* a-In–Ga–Zn–O with cation ratio In:Ga:Zn = 2:3:1, O atom (bonded to 2 Ga and 1 Zn; 3.03 Å from the defect) at interstitial H (charge -1; as H on metal; nearest metals Zn at 1.7 Å, Zn at 2.0 Å, In at 2.4 Å, In at 2.8 Å and Ga at 3.6 Å): HSE06 on r²SCAN geometries (remark: such values missed their lab check; a learned potential made the glass; usually not the lowest form at this charge; includes a lasting rearrangement of the glass) nuclear quadrupole coupling constant C_Q of ¹⁷O 4.62 MHz
* amorphous indium gallium oxide with an atomic In:Ga ratio of 2:1, O atom (bonded to 4 In; 3.52 Å from the defect) at an O vacancy holding one H (charge +1; as H on metal; the missing O was bonded to 2 In and 1 Ga; nearest metals Ga at 1.9 Å, In at 2.1 Å, In at 2.7 Å, In at 3.3 Å and In at 3.5 Å): r²SCAN (remark: such values missed their lab check; a learned potential made the glass) nuclear quadrupole coupling constant C_Q of ¹⁷O -2.74 MHz, asymmetry η$_{Q}$ of the quadrupole coupling tensor 0.75
* amorphous Ga-Zn oxide (Ga:Zn = 2:1), O atom (bonded to 3 Ga; 3.00 Å from the defect) at interstitial H (charge -1; as a hydroxyl; nearest metals Ga at 2.4 Å, Ga at 2.6 Å, Ga at 2.8 Å, Ga at 2.9 Å and Ga at 3.1 Å): r²SCAN (remark: such values missed their lab check; a learned potential made the glass; metals trap two of the electrons) nuclear quadrupole coupling constant C_Q of ¹⁷O 5.84 MHz, asymmetry η$_{Q}$ of the quadrupole coupling tensor 0.36
* glassy Ga$_{2}$O$_{3}$, O atom (bonded to 3 Ga; 2.64 Å from the defect) at an O vacancy with one H 3.0 Å away (charge -1; as H on metal; the missing O was bonded to 3 Ga; the metals nearest to the vacant site are Ga at 1.0 Å, Ga at 1.8 Å, Ga at 2.5 Å, Ga at 3.0 Å and Ga at 3.2 Å): HSE06 on r²SCAN geometries (remark: such values missed their lab check; a learned potential made the glass; metals trap two of the electrons; includes a lasting rearrangement of the glass) nuclear quadrupole coupling constant C_Q of ¹⁷O 6.74 MHz
* amorphous indium zinc oxide with an atomic In:Zn ratio of 2:1, O atom (bonded to 2 In and 2 Zn; 3.06 Å from the defect) at an O vacancy holding one H (charge +1; as H on metal; the missing O was bonded to 3 In; nearest metals In at 2.0 Å, In at 2.3 Å, In at 3.4 Å, In at 3.6 Å and In at 3.8 Å): r²SCAN (remark: such values missed their lab check; a learned potential made the glass) nuclear quadrupole coupling constant C_Q of ¹⁷O 3.78 MHz, asymmetry η$_{Q}$ of the quadrupole coupling tensor 0.75
* amorphous indium gallium oxide with an atomic In:Ga ratio of 1:5, O atom (bonded to 1 In and 2 Ga; 3.20 Å from the defect) at interstitial H (charge -1; as H on metal; nearest metals Ga at 1.6 Å, Ga at 2.3 Å, Ga at 2.4 Å, Ga at 2.8 Å and Ga at 3.0 Å): r²SCAN (remark: such values missed their lab check; a learned potential made the glass; usually not the lowest form at this charge) nuclear quadrupole coupling constant C_Q of ¹⁷O 5.59 MHz, asymmetry η$_{Q}$ of the quadrupole coupling tensor 0.75
* amorphous Ga-Zn oxide (Ga:Zn = 5:1), O atom (bonded to 3 Ga; 2.78 Å from the defect) at an O vacancy (charge 0; the missing O was bonded to 3 Ga; nearest metals Ga at 1.5 Å, Ga at 1.8 Å, Ga at 2.4 Å, Zn at 3.2 Å and Ga at 3.5 Å): r²SCAN (remark: such values missed their lab check; a learned potential made the glass) nuclear quadrupole coupling constant C_Q of ¹⁷O 5.97 MHz, asymmetry η$_{Q}$ of the quadrupole coupling tensor 0.12
* amorphous In-Ga-Zn oxide (In:Ga:Zn = 3:2:1), O atom (bonded to 3 In and 1 Ga; 3.97 Å from the defect) at an O vacancy (charge 0; the missing O was bonded to 1 In and 2 Ga; nearest metals In at 1.7 Å, Ga at 1.8 Å, Ga at 2.6 Å, Ga at 3.1 Å and In at 3.8 Å): HSE06 on r²SCAN geometries (remark: such values missed their lab check; a learned potential made the glass) nuclear quadrupole coupling constant C_Q of ¹⁷O -2.07 MHz
* amorphous indium zinc oxide with an atomic In:Zn ratio of 5:1, O atom (bonded to 3 In and 1 Zn at 2.13 to 2.27 Å), quenched structure 5, no defects: LAK on r²SCAN geometries (remark: such values missed their lab check; a learned potential made the glass) nuclear quadrupole coupling constant C_Q of ¹⁷O -2.72 MHz
* a-In–Ga–Zn–O with cation ratio In:Ga:Zn = 1:3:6, O atom (bonded to 1 Ga and 2 Zn at 1.80 to 2.00 Å), quenched structure 6, no defects: LAK on r²SCAN geometries (remark: such values missed their lab check; a learned potential made the glass) nuclear quadrupole coupling constant C_Q of ¹⁷O 4.00 MHz
* amorphous indium zinc oxide with an atomic In:Zn ratio of 1:2, O atom (bonded to 1 In and 3 Zn; 3.93 Å from the defect) at an O vacancy (charge +2; the missing O was bonded to 2 In and 2 Zn; nearest metals Zn at 2.2 Å, In at 2.5 Å, In at 2.6 Å, Zn at 2.7 Å and Zn at 3.1 Å): HSE06 on r²SCAN geometries (remark: such values missed their lab check; a learned potential made the glass) nuclear quadrupole coupling constant C_Q of ¹⁷O 2.99 MHz
* amorphous gallium zinc oxide with an atomic Ga:Zn ratio of 1:2, O atom (bonded to 1 Ga and 3 Zn; 3.42 Å from the defect) at an O vacancy (charge +2; the missing O was bonded to 4 Zn; nearest metals Zn at 2.4 Å, Zn at 2.5 Å, Zn at 2.7 Å, Zn at 2.8 Å and Zn at 3.2 Å): HSE06 on r²SCAN geometries (remark: such values missed their lab check; a learned potential made the glass) nuclear quadrupole coupling constant C_Q of ¹⁷O 3.27 MHz
* amorphous In-Ga-Zn oxide (In:Ga:Zn = 1:2:1), O atom (bonded to 1 In and 2 Ga; 3.97 Å from the defect) at an O vacancy with one H 3.9 Å away (charge -1; as H on metal; the missing O was bonded to 1 In and 2 Ga; the metals nearest to the vacant site are In at 1.4 Å, Ga at 1.7 Å, Zn at 2.2 Å, Ga at 2.8 Å and Zn at 3.6 Å): LAK on r²SCAN geometries (remark: such values missed their lab check; a learned potential made the glass; metals trap two of the electrons, and in HSE06 such forms are almost never as stable as charge +1) nuclear quadrupole coupling constant C_Q of ¹⁷O 4.38 MHz
* a-In–Ga–Zn–O with cation ratio In:Ga:Zn = 1:1:2, O atom (bonded to 1 In and 3 Zn; 2.95 Å from the defect) at interstitial H (charge -1; as H on metal; nearest metals Zn at 1.8 Å, Zn at 1.8 Å, Zn at 2.5 Å, Zn at 2.7 Å and In at 3.0 Å): HSE06 on r²SCAN geometries (remark: such values missed their lab check; a learned potential made the glass; usually not the lowest form at this charge) nuclear quadrupole coupling constant C_Q of ¹⁷O 3.20 MHz
* a-In–Ga–Zn–O with cation ratio In:Ga:Zn = 3:1:1, O atom (bonded to 1 In and 2 Ga; 3.95 Å from the defect) at an O vacancy with one H 2.2 Å away (charge -1; as H on metal; the missing O was bonded to 4 In; the metals nearest to the vacant site are In at 1.8 Å, In at 2.0 Å, In at 2.4 Å, In at 2.6 Å and In at 3.7 Å): HSE06 on r²SCAN geometries (remark: such values missed their lab check; a learned potential made the glass; it may ionize in a larger cell; metals trap two of the electrons, and in HSE06 such forms are almost never as stable as charge +1) nuclear quadrupole coupling constant C_Q of ¹⁷O 5.18 MHz
* amorphous In-Ga oxide (In:Ga = 1:1), O atom (bonded to 3 In and 1 Ga at 1.97 to 2.20 Å), defect-free, quenched sample 8: r²SCAN with semicore states (remark: such values missed their lab check; a learned potential made the glass) nuclear quadrupole coupling constant C_Q of ¹⁷O -2.20 MHz
* a-In–Ga–Zn–O with cation ratio In:Ga:Zn = 2:1:3, O atom (bonded to 2 In and 2 Zn; 2.55 Å from the defect) at interstitial H (charge -1; as H on metal; nearest metals Ga at 1.6 Å, In at 1.9 Å, Zn at 2.7 Å, Zn at 3.0 Å and Ga at 3.2 Å): LAK on r²SCAN geometries (remark: such values missed their lab check; a learned potential made the glass; usually not the lowest form at this charge) nuclear quadrupole coupling constant C_Q of ¹⁷O 2.24 MHz
* amorphous In-Ga oxide (In:Ga = 3:1), O atom (bonded to 3 In and 1 Ga; 3.78 Å from the defect) at an O vacancy holding two H (charge 0; as two H on metals; the missing O was bonded to 3 In and 1 Ga; nearest metals In at 2.1 Å, Ga at 2.2 Å, In at 2.3 Å, In at 2.4 Å and In at 3.3 Å): HSE06 on r²SCAN geometries (remark: such values missed their lab check; a learned potential made the glass) nuclear quadrupole coupling constant C_Q of ¹⁷O 1.77 MHz
* a-In–Ga–Zn–O with cation ratio In:Ga:Zn = 1:4:1, O atom (bonded to 1 In and 2 Ga; 3.18 Å from the defect) at an O vacancy (charge +2; the missing O was bonded to 3 In and 1 Ga; nearest metals In at 2.4 Å, In at 2.5 Å, In at 2.5 Å, Ga at 2.5 Å and Ga at 3.2 Å): HSE06 on r²SCAN geometries (remark: such values missed their lab check; a learned potential made the glass; includes a lasting rearrangement of the glass) nuclear quadrupole coupling constant C_Q of ¹⁷O 3.95 MHz
* a-In–Ga–Zn–O with cation ratio In:Ga:Zn = 1:1:4, O atom (bonded to 1 In, 1 Ga and 1 Zn; to 1 In, 2 Ga and 1 Zn without the defect; 2.76 Å from the defect) at an O vacancy (charge +2; the missing O was bonded to 1 In and 2 Zn; nearest metals Zn at 1.9 Å, Zn at 2.2 Å, Zn at 2.6 Å, In at 3.0 Å and In at 3.4 Å): r²SCAN (remark: such values missed their lab check; a learned potential made the glass) nuclear quadrupole coupling constant C_Q of ¹⁷O 4.79 MHz, asymmetry η$_{Q}$ of the quadrupole coupling tensor 0.25
* a-In–Ga–Zn–O with cation ratio In:Ga:Zn = 4:1:1, O atom (bonded to 3 In; 2.84 Å from the defect) at an O vacancy (charge 0; the missing O was bonded to 4 In; nearest metals In at 1.6 Å, In at 1.9 Å, In at 2.0 Å, In at 2.7 Å and In at 3.6 Å): HSE06 on r²SCAN geometries (remark: such values missed their lab check; a learned potential made the glass) nuclear quadrupole coupling constant C_Q of ¹⁷O 4.48 MHz
* amorphous indium zinc oxide with an atomic In:Zn ratio of 1:3, O atom (bonded to 1 In and 3 Zn; 3.50 Å from the defect) at an O vacancy (charge 0; the missing O was bonded to 1 In and 3 Zn; nearest metals In at 1.7 Å, Zn at 1.8 Å, Zn at 2.1 Å, Zn at 2.5 Å and In at 3.3 Å): HSE06 on r²SCAN geometries (remark: such values missed their lab check; a learned potential made the glass; it may ionize in a larger cell) nuclear quadrupole coupling constant C_Q of ¹⁷O -2.51 MHz
* a-In–Ga–Zn–O with cation ratio In:Ga:Zn = 10:1:1, O atom (bonded to 4 In; 3.57 Å from the defect) at an O vacancy (charge +2; the missing O was bonded to 4 In; nearest metals In at 2.2 Å, In at 2.4 Å, In at 2.7 Å, In at 2.8 Å and In at 3.5 Å): LAK on r²SCAN geometries (remark: such values missed their lab check; a learned potential made the glass) nuclear quadrupole coupling constant C_Q of ¹⁷O -1.07 MHz
* amorphous gallium zinc oxide with an atomic Ga:Zn ratio of 1:1, O atom (bonded to 1 Ga and 2 Zn; 3.47 Å from the defect) at interstitial H (charge -1; as a hydroxyl; nearest metals Ga at 2.5 Å, Ga at 2.6 Å, Zn at 2.6 Å, Zn at 2.9 Å and Zn at 3.4 Å): HSE06 on r²SCAN geometries (remark: such values missed their lab check; a learned potential made the glass; metals trap two of the electrons; includes a lasting rearrangement of the glass) nuclear quadrupole coupling constant C_Q of ¹⁷O 4.17 MHz
* amorphous indium zinc oxide with an atomic In:Zn ratio of 1:1, O atom (bonded to 2 In and 1 Zn; 3.62 Å from the defect) at an O vacancy holding one H (charge -1; as H on metal; the missing O was bonded to 3 In; nearest metals In at 2.1 Å, In at 2.2 Å, In at 2.3 Å, Zn at 3.1 Å and Zn at 3.2 Å): r²SCAN (remark: such values missed their lab check; a learned potential made the glass; it may ionize in a larger cell; metals trap two of the electrons, and in HSE06 such forms are almost never as stable as charge +1) nuclear quadrupole coupling constant C_Q of ¹⁷O 3.58 MHz, asymmetry η$_{Q}$ of the quadrupole coupling tensor 0.59
* amorphous indium zinc oxide with an atomic In:Zn ratio of 1:5, O atom (bonded to 2 In and 1 Zn at 1.94 to 2.25 Å), quenched structure 6, no defects: r²SCAN with semicore states (remark: such values missed their lab check; a learned potential made the glass) nuclear quadrupole coupling constant C_Q of ¹⁷O -2.54 MHz
* glassy InGaZnO$_{4}$, O atom (bonded to 2 In and 1 Ga; 3.51 Å from the defect) at an O vacancy with one H 2.1 Å away (charge -1; as H on metal; the missing O was bonded to 1 Ga and 2 Zn; the metals nearest to the vacant site are Zn at 1.4 Å, Ga at 1.6 Å, Zn at 2.8 Å, Zn at 3.4 Å and Zn at 3.6 Å): HSE06 on r²SCAN geometries (remark: such values missed their lab check; a learned potential made the glass; metals trap two of the electrons, and in HSE06 such forms are almost never as stable as charge +1) nuclear quadrupole coupling constant C_Q of ¹⁷O 5.59 MHz
* amorphous In-Ga-Zn oxide (In:Ga:Zn = 2:1:2), O atom (bonded to 3 In and 1 Ga; 3.51 Å from the defect) at an O vacancy holding one H (charge +1; as H on metal; the missing O was bonded to 1 In, 1 Ga and 1 Zn; nearest metals Ga at 1.7 Å, In at 2.3 Å, Zn at 2.4 Å, In at 3.3 Å and Zn at 3.3 Å): HSE06 on r²SCAN geometries (remark: such values missed their lab check; a learned potential made the glass) nuclear quadrupole coupling constant C_Q of ¹⁷O 2.73 MHz